DFT results

With hybrid DFT (HSE06), we obtain for Be migration by the interstitial mechanism in rhombohedral LaAlO3 [R-3c] (path: the lowest for long-range travel, charge +2) (remark: rough, as the host's stress is far from linear; a rival form or path lies close; not checked against measurements) a pressure derivative of the migration barrier, dE_m/dP of 1.8 Å³, a dE_m/dε for in-plane biaxial strain, (001) plane (ε > 0 in tension) of -71 meV/%, a lowest (signed) strain coefficient of the migration energy among orientations, under uniaxial tension along [100] of -231 meV/% and a max. dE_m/dε over orientations (uniaxial stress ∥ [100], tensile ε > 0) of 182 meV/%.